In3Al2P4Sb (R3m, rhombohedral) by PET-MAD-S 1.6 (machine-learned potential) -> shear modulus (Hill average) 30.50 GPa, Young's modulus (Hill average) 78.97 GPa, elastic constant C11 109.3 GPa, elastic constant C12 42.90 GPa, elastic constant C13 37.56 GPa, elastic constant C33 121.6 GPa
SrWS4 (I41/a) by PET-OMat-S (machine-learned potential) -> shear modulus (Hill average) 9.97 GPa, Young's modulus (Hill average) 27.01 GPa, elastic constant C11 51.21 GPa, elastic constant C12 25.81 GPa, elastic constant C13 23.15 GPa, elastic constant C33 36.72 GPa
CoNi3Mn4 (Im-3m, cubic) by PET-OMat-S (machine-learned potential) -> shear modulus (Hill average) 65.86 GPa, Young's modulus (Hill average) 174.3 GPa, highest zone-centre vibration of the computed cell 273.5 cm⁻¹, energy of mixing from NiMn and CoMn in the Pm-3m structure -1.672 meV/atom, Poisson's ratio (Hill average) 0.323, longitudinal speed of sound in a polycrystal 5.714 km/s
NaLaRuH6 (F-43m) by PET-OMAD-S (machine-learned potential) -> shear modulus (Hill average) 26.12 GPa, Young's modulus (Hill average) 67.69 GPa, elastic constant C11 93.52 GPa, elastic constant C12 36.11 GPa, elastic constant C44 24.52 GPa, Poisson's ratio (Hill average) 0.296
Sn4GeSi3 (Cm) by GGA-PBEsol -> shear modulus (Hill average) 36.98 GPa, Young's modulus (Hill average) 91.89 GPa, highest zone-centre vibration of the computed cell 342.9 cm⁻¹, energy of mixing from Ge5Si3 and Sn5Si3 in the Cm structure 9.982 meV/atom, Poisson's ratio (Hill average) 0.243, Vickers hardness (empirical estimate) 5.583 GPa
MgAs2 (I4122, tetragonal) by PET-OMat-S+D3(BJ) (machine-learned potential) -> shear modulus (Hill average) 12.60 GPa, Young's modulus (Hill average) 34.23 GPa, elastic constant C11 43.82 GPa, elastic constant C12 40.21 GPa, elastic constant C13 30.45 GPa, elastic constant C33 77.02 GPa
Ba2GaNbO6 (Fm-3m, cubic) by MACE-MPA-0+D3(BJ) (machine-learned potential) -> shear modulus (Hill average) 83.34 GPa, Young's modulus (Hill average) 211.3 GPa, Poisson's ratio (Hill average) 0.268, longitudinal speed of sound in a polycrystal 6.290 km/s, transverse speed of sound in a polycrystal 3.542 km/s, elastic Debye temperature 494.8 K
Na2YBiO4 (P2/m, monoclinic) by SevenNet-l3i5 (machine-learned potential) -> shear modulus (Hill average) 40.01 GPa, Young's modulus (Hill average) 101.7 GPa, Poisson's ratio (Hill average) 0.271, longitudinal speed of sound in a polycrystal 4.733 km/s, transverse speed of sound in a polycrystal 2.652 km/s, elastic Debye temperature 357.3 K
InAlBSb3 (Cm, monoclinic) by PET-OMAD-S (machine-learned potential) -> shear modulus (Hill average) 27.43 GPa, Young's modulus (Hill average) 71.08 GPa, Poisson's ratio (Hill average) 0.295, Vickers hardness (empirical estimate) 4.142 GPa, longitudinal speed of sound in a polycrystal 4.166 km/s, transverse speed of sound in a polycrystal 2.244 km/s
Sb3AsO4F4 (P1, triclinic) by SevenNet-0+D3(BJ) (machine-learned potential) -> shear modulus (Hill average) 10.71 GPa, Young's modulus (Hill average) 26.78 GPa, Poisson's ratio (Hill average) 0.250
Sr6ZrO8 (Fm-3m, cubic) by rigid-ion Morse (force field) -> shear modulus (Hill average) 40.38 GPa, Young's modulus (Hill average) 101.8 GPa, elastic constant C11 140.1 GPa, elastic constant C12 36.26 GPa, elastic constant C44 34.11 GPa, Poisson's ratio (Hill average) 0.261
Hf2SnVO8 (Cmm2, orthorhombic) by PET-OMat-S (machine-learned potential) -> shear modulus (Hill average) 96.57 GPa, Young's modulus (Hill average) 249.7 GPa, Poisson's ratio (Hill average) 0.293, longitudinal speed of sound in a polycrystal 6.635 km/s, transverse speed of sound in a polycrystal 3.590 km/s, elastic Debye temperature 519.7 K
Cs2CaSe2 (Ibam, orthorhombic) by PET-OMAD-S (machine-learned potential) -> shear modulus (Hill average) 5.48 GPa, Young's modulus (Hill average) 14.85 GPa, Poisson's ratio (Hill average) 0.355, longitudinal speed of sound in a polycrystal 2.529 km/s, transverse speed of sound in a polycrystal 1.201 km/s, elastic Debye temperature 117.1 K
Ru3PdAl4 (Pmmm, orthorhombic) by PET-MAD-S 1.6 (machine-learned potential) -> shear modulus (Hill average) 111.8 GPa, Young's modulus (Hill average) 281.4 GPa, Poisson's ratio (Hill average) 0.259, longitudinal speed of sound in a polycrystal 6.548 km/s, transverse speed of sound in a polycrystal 3.735 km/s, elastic Debye temperature 520.2 K
Zn2HgSe2Te (Cm, monoclinic) by PET-MAD-S 1.6 (machine-learned potential) -> shear modulus (Hill average) 21.36 GPa, Young's modulus (Hill average) 56.09 GPa, Poisson's ratio (Hill average) 0.313, longitudinal speed of sound in a polycrystal 3.500 km/s, transverse speed of sound in a polycrystal 1.828 km/s, elastic Debye temperature 203.7 K
Ca2Pd3Si (R-3m, rhombohedral) by PET-OMat-S (machine-learned potential) -> shear modulus (Hill average) 33.88 GPa, Young's modulus (Hill average) 90.33 GPa, elastic constant C11 149.8 GPa, elastic constant C12 55.79 GPa, elastic constant C13 58.45 GPa, elastic constant C33 167.6 GPa
Ca2ThS4 (Cmmm, orthorhombic) by GGA-PBEsol -> shear modulus (Hill average) 26.12 GPa, Young's modulus (Hill average) 64.37 GPa, highest zone-centre vibration of the computed cell 280.8 cm⁻¹, Poisson's ratio (Hill average) 0.232, longitudinal speed of sound in a polycrystal 4.364 km/s, transverse speed of sound in a polycrystal 2.577 km/s
KYIn2I6 (R3, rhombohedral) by PET-OMAD-S (machine-learned potential) -> shear modulus (Hill average) 2.57 GPa, Young's modulus (Hill average) 7.20 GPa, elastic constant C11 17.26 GPa, elastic constant C12 14.09 GPa, elastic constant C13 9.68 GPa, elastic constant C33 11.47 GPa
Na2Li2TiO4 (C2/m) by GGA-PBEsol -> shear modulus (Hill average) 50.65 GPa, Young's modulus (Hill average) 125.4 GPa, Poisson's ratio (Hill average) 0.237, longitudinal speed of sound in a polycrystal 7.117 km/s, transverse speed of sound in a polycrystal 4.176 km/s
Mg2SSe (R-3m, rhombohedral) by r2SCAN meta-GGA -> shear modulus (Hill average) 51.70 GPa, Young's modulus (Hill average) 125.6 GPa, elastic constant C11 143.7 GPa, elastic constant C12 39.64 GPa, elastic constant C13 37.16 GPa
Mg5HgS2Te4 (P3m1, trigonal) by PET-OMat-S (machine-learned potential) -> shear modulus (Hill average) 12.41 GPa, Young's modulus (Hill average) 33.61 GPa, elastic constant C11 55.43 GPa, elastic constant C12 30.73 GPa, elastic constant C13 29.16 GPa, elastic constant C33 55.07 GPa
SrAgAsO4 (Cmcm) by Hartree-Fock -> shear modulus (Hill average) 32.78 GPa, Young's modulus (Hill average) 85.43 GPa, Poisson's ratio (Hill average) 0.303, longitudinal speed of sound in a polycrystal 4.839 km/s, transverse speed of sound in a polycrystal 2.573 km/s, elastic Debye temperature 339.5 K
α-anhydrous cadmium sulfate, P = 4 GPa by GGA-PBEsol -> shear modulus (Hill average) 31.52 GPa, Young's modulus (Hill average) 85.06 GPa, Poisson's ratio (Hill average) 0.349, longitudinal speed of sound in a polycrystal 5.235 km/s, transverse speed of sound in a polycrystal 2.521 km/s
CdHg4Zn3S8 (R3m, rhombohedral) by Stillinger-Weber (force field) -> shear modulus (Hill average) 29.77 GPa, Young's modulus (Hill average) 79.58 GPa, elastic constant C11 126.8 GPa, elastic constant C12 59.61 GPa, elastic constant C13 57.34 GPa, elastic constant C33 127.6 GPa